Compound, Symmetry, System, Method, Remark, Result
"N in an interstitial site at the commensurate MoSi2(110)/TiN(111) interface, MoSi2 in its tetragonal form and TiN with Ti termination", -, "one solute per 0.71 nm² of interface, lattice-matched at 4:9 surface cells with a 0.1° twist, mismatch strain of 0.9% and 0.6% taken up by TiN", RPBE, "the same calculation in r2SCAN missed its lab check; an idealized interface, with no sites tried inside the TiN; the conductor would break within itself first", "solute-induced change in the work of separation per solute atom in the Rice-Wang model, solute on the TiN side after fracture (negative = embrittling) -2.06 eV"
non-crystalline Si3N4 with 4.3 surface NH2 and 4.3 surface NH per square nanometer, -, "reaction [C5H7O2]* + HfI4 → I* + [C5H7O2]HfI3 at a full inhibitor layer of acetylacetone (enol) (bound by Hacac + NH2* → C5H7O2* + NH3; 3.4 per nm²), lateral cell area: 1.16 nm²", optB88-vdW//r²SCAN+rVV10, not checked against measurements; its edge-sharing tetrahedra may be unusually reactive; one patch of a glass that a learned potential made; the slab has a lower form, energy of the adsorbed products relative to the separated reactants -0.75 eV; reaction energy from the separated reactants to the separated products -0.27 eV
the reaction cyclo[CH(O)CHCHCHCH]* → (Cp)* + O* on Mo(321), -, -, rev-vdW-DF2, -, "d_TS(O-C), breaking bond 1.81 angstrom; magnitude of the TS imaginary frequency with the slab atoms held fixed 462 cm-1; net Bader charge of the adsorbate at the transition state -1.67 e; zero-point energy correction to the forward activation energy -0.04 eV"
mono-H-terminated Si(100)-(2×1) (one H bonded to each dimer atom), -, "etch step (*Ge)2(*SiH)SiF + HF(g) + H2O(g) → (*Ge)(*SiH)SiF2 + *GeH + H2O(g) (HF breaking the Si-Ge back bond, with H2O as the proton's relay; Ge in place of two of the site's Si neighbours), lateral cell area of 1.18 nm²", HSE06-D3(BJ)//r²SCAN+rVV10, r2SCAN+rVV10 missed its lab check on barriers; a higher saddle may lie on the way; the saddle covers only a later part of the step, forward activation barrier starting from the adsorbed reactant 1.18 eV; transition-state energy relative to the separated reactants 0.41 eV
a-InGaZnO4 at a low density of 5.53 g/cm³, -, "O atom (neighbours Ga at 1.90 Å (which has 5 O), In at 2.25 Å (6 O), In at 2.25 Å (6 O), In at 2.32 Å (5 O)), melt-quench model no. 1, without defects, 1 eV smearing, energy calibration from the experimental ZnO peak position", r²SCAN with a full core hole, not checked against measurements; a learned potential made the glass, O K-edge XAS peak cross-section (1st of 4 peaks) 0.79 Mb; O K-edge XAS intensity at the top of peak 2 of 4 (as a cross section) 0.87 Mb; maximum cross-section of the 3rd of 4 peaks in the O K-edge absorption spectrum 0.78 Mb; σ_abs at the 4th of 4 O K-edge maxima 0.55 Mb
a free-standing (112) film of 8 cation layers cut from tetragonal (P42/nmc) ZrO2, -, "indexed on a 3.6 × 3.6 × 5.2 Å cell, with 1 HCl taken up on each face per 37 Å² cell", r²SCAN+rVV10, the same calculation in HSE06 missed its lab check; it may have no barrier to the lower form; sensitive to the arrangement of H; only metastable; the k-mesh can miss a band edge, "ionisation energy I from bulk E_v at the face with higher E_vac 8.86 eV; IP (bulk VBM, lower-vacuum-level side) 8.62 eV"
gas-phase dissociative ionization e⁻ + HNEtMe → NHEt + CH3⁺ + 2 e⁻, -, parent molecule: ethylmethylamine, B2GP-PLYP-D3(BJ)//ωB97X-D3(BJ), this method's mean absolute error is over its lab check's limit, thermochemical reaction threshold ΔE(0 K) 13.10 eV
aqueous complex formation ([Ni(H2O)6]^2+ + C2H6O7P2^2- = [Ni(C2H6O7P2)(H2O)4] + 2 H2O), -, "ligand, in any protonation state: 1-hydroxyethane-1,1-diphosphonate", r²SCAN-D4/SMD//B3LYP-D4 with 12 explicit outer waters, the same calculation in ωB97M-V/SMD missed its lab check; the method's mean absolute error on like measurements is 1.9 log units, common logarithm of the equilibrium binding constant at 25 °C 8.8
cubic C, Fd-3m, "H_i–C_i pair, Cs-symmetric defect, net charge +1", RPBE at r²SCAN's lattice, -, carbon–hydrogen bond distance in the defect center 1.020 angstrom
hydroxylated anatase TiO2(001) (4.7 nm⁻² terminal OH) with 6.2 nm⁻² adsorbed HCl, -, lateral cell area of 1.28 nm², r²SCAN+rVV10, -, "vacuum-level shift ΔE_vac from the unmodified surface, with the slab-interior potential as reference 0.20 eV"
amorphous Al2O3 with 7.2 OH per nm², -, "reaction OH* + tBuCOOH → O2CtBu* + H2O (tBuCOOH = pivalic acid), 1.11 nm² cell", optB88-vdW//r²SCAN+rVV10, not checked against measurements; one patch of a glass that a learned potential made; other bonds change too; the slab has a lower form, reaction energy from the separated reactants to the separated products -0.24 eV; product desorption energy 1.10 eV
amorphous oxide with a metal composition of In:Ga:Zn = 5:1:3, -, "In atom (neighbours O at 2.05, 2.10, 2.10, 2.15 and 2.17 Å; nearest metal Ga at 3.00 Å), undefected host, quenched structure no. 3", HSE06 ΔSCF on r²SCAN geometries, not checked against measurements; a learned potential made the glass, core-electron binding energy shift ΔCEBE of In 3d from the In mean in the defect-free film -0.15 eV
gas-phase reaction Si(CH3)3(N(CH3)2) → Si(CH2)(CH3)(N(CH3)2) + CH4, -, -, transition-state theory on r²SCAN-D4//PBE0-D3(BJ) with Lindemann falloff, the same calculation in ωB97M-V missed its lab check on main-group rates, "log10 k(T, p) in s⁻¹ for T = 300 °C, p = 100 Pa, bath gas N2 -16.7"
monoclinic HfO2, P21/c, "B on Hf's site, charge 0, spin 1/2, about C1 symmetry, nucleus: Hf with 7 O at 2.02 to 2.35 Å, 2.11 Å from the atom with the most spin", r²SCAN on HSE06 geometries, -, spin density integrated over the atom's Voronoi cell -0.013 electrons
the gas-phase dissociation RhCp(OH2)⁻ (in loosely held pieces) → Rh(OH2)⁻ (as loosely held pieces) + Cp, -, -, ωB97M-V//ωB97X-D3(BJ), not checked against measurements, dissociation energy D_0 2.78 eV
gaseous CH3I, -, name: iodomethane, ωB97M-V//ωB97X-D3(BJ), -, I 5p weight in the excess-electron MO of the fragmented anion 99 %; RMS orbital radius r_rms of the additional electron in the fragmented negative ion 1.6 angstrom
amorphous indium-zinc oxide (1:5 In:Zn), -, "O atom (neighbours Zn at 1.87 Å (which has 3 O), Zn at 1.93 Å (3 O), Zn at 2.00 Å (4 O); 3.11 Å from the defect) at an O vacancy (charge +1; the missing O was bonded to 4 Zn; nearest metals Zn at 1.9 Å, Zn at 1.9 Å, Zn at 2.0 Å, Zn at 2.1 Å and Zn at 3.5 Å)", LAK on r²SCAN geometries, not checked against measurements; a learned potential made the glass; it may ionize in a larger cell; this form is never the stable one in HSE06, isotropic component of the ¹⁷O hyperfine tensor -60.0 MHz; ¹⁷O hyperfine principal value (smallest in magnitude) -49.8 MHz; ¹⁷O hyperfine coupling A_yy (intermediate-magnitude principal value) -50.1 MHz; principal value of A(¹⁷O) with the largest magnitude -80.1 MHz
amorphous indium-zinc oxide (1:3 In:Zn), -, "H atom (neighbours In at 1.73 Å (which has 5 O), Zn at 1.73 Å (3 O); nearest O at 2.23 and 2.53 Å) at an O vacancy holding one H (charge -1; as H on metal; the missing O was bonded to 3 In and 1 Zn; nearest metals In at 1.7 Å, Zn at 2.0 Å, Zn at 2.2 Å, Zn at 2.7 Å and Zn at 3.0 Å)", HSE06 on r²SCAN geometries, "such values missed their lab check, which had only other elements; a learned potential made the glass; it may ionize in a larger cell; metals trap two of the electrons, and in HSE06 such forms are almost never as stable as charge +1", ²H quadrupole coupling C_Q (eQV_zz/h) 0.084 MHz; EFG asymmetry parameter η 0.20
"atomic F adsorbed on Pt(111), with a quarter layer of O in fcc hollows (2×2)", -, coverage of 0.94 × 10¹⁴ cm⁻², rev-vdW-DF2, not checked against measurements, binding energy to the surface (negative if bound) -3.15 eV; adsorption energy referenced to half a gas-phase F2 molecule -1.97 eV
hexagonal Ru, P63/mmc, "freestanding (10-10) thin film (t = 0.7 nm), 6-atomic-layer film at 300 K, current flow parallel to [0001], two Ru-terminated surfaces with a first interlayer distance of 0.78 Å as cleaved, 8.7 N adatoms per nm² in an ordered array on the upper one", RPBE on rescaled r²SCAN geometries, not checked against measurements; functionals differ widely on its moments, "ballistic electrical conductance per unit transverse length 6.73 G₀/nm; ballistic conductance per unit area 0.734 ×10¹⁵ S/m²; (G_bal/A)/(G_bal/A)_bulk 0.445; conductivity ratio σ/σ_bulk assuming equal, constant relaxation times 0.168; majority-spin ballistic conductance fraction G_maj/(G_maj + G_min) 56 %; G_bal/G_bal,clean along the same crystal direction 0.552"
(111) surface of aluminum carrying 3.6 F per nm² on the terrace, -, "etch step *AlF + *F → AlF2(g) (the Al is an adatom, and takes F from the terrace), lateral cell area of 1.10 nm²", RPBE//r²SCAN+rVV10, not checked against measurements; a lower path may exist; the open-shell product is less sure; the saddle may be that of another motion, "E_a,overall (largest rise from any state to a later one, incl. desorption) 1.70 eV"
gaseous C4F6 (SMILES FC1(F)[C]C(F)(F)C1(F)F), -, -, ωB97M-V//ωB97X-D3(BJ), not checked against measurements, AIE (cation rearranges) 6.85 eV
"CH2/HfSi(210) (Si termination, lattice parameters b < c < a)", -, -, optB88-vdW//rev-vdW-DF2, the same calculation in rev-vdW-DF2 missed its lab check, formation energy with CH4(g) and H2(g) as reference states 0.58 eV
"methylated amorphous SiO2 (a model of SiOCH), with 2.8 Si-CH3 and 1.4 OH per nm²", -, "reaction O-H* + RuCpEt(CO)2 → O-RuEt(CO)2* + CpH (RuCpEt(CO)2 = dicarbonyl(cyclopentadienyl)(ethyl)ruthenium) at a full inhibitor layer of bis(dimethylamino)dimethylsilane (bound by SiMe2(NMe2)2 + H* → SiC4H12N* + C2H7N; 0.7 per nm²), 1.45 nm² cell", r²SCAN+rVV10, one patch of a glass that a learned potential made; the slab may have a lower form, Bader partial charge on the reacting O atom in the transition-state structure -1.44 e; Bader partial charge on the reacting H atom in the transition-state structure 0.40 e; Bader partial charge on the reacting Ru atom in the transition-state structure 0.97 e; Bader partial charge on the reacting C atom in the transition-state structure -0.17 e